First-principles data

DFT (LDA) gives the (010) surface of Pb5S2SeTe2 (space group C2/m) (8.7 Å film) (remark: doubtful: it includes the strain energy of another functional's geometry) a surface energy of 0.5 J/m2.
DFT-HSE06 gives the (010) surface of orthorhombic Mg<sub>8</sub>Au<sub>3</sub>Bi<sub>2</sub> (space group #65) (7.3 Å film) (remark: doubtful: it includes the strain energy of another functional's geometry) a surface energy of 0.6 J/m2.
SevenNet-l3i5 (machine-learned potential) predicts that the (110) surface of Rh3Co7 (space group Amm2) (7.8 Å film) has a surface energy of 2.4 J/m2.
PET-OMat-S (machine-learned potential) predicts that the (010) surface of orthorhombic SrPdNiGa<sub>5</sub> (space group #44) (14.2 Å film) has a surface energy of 0.8 J/m2.
DFT-PBEsol predicts that the (100) surface of Cu2GeSe2Te (space group Imm2) (8.1 Å film) has a surface energy of 0.4 J/m2.
HSE12s predicts that the (110) surface of tetragonal Ta<sub>8</sub>Sn (space group #139) (6.9 Å film) (remark: doubtful: it includes the strain energy of another functional's geometry) has a surface energy of 3.2 J/m2.
DFT-HSE06 gives the (10-11) surface of Ta6Zn7 (space group R-3m) (8.5 Å film) (remark: doubtful: it includes the strain energy of another functional's geometry) a surface energy of 2.6 J/m2.
DFT-r2SCAN gives the (001) surface of HfCrP (space group Pnma) (11.2 Å film) (remark: doubtful: it includes the strain energy of another functional's geometry) a surface energy of 2.2 J/m2.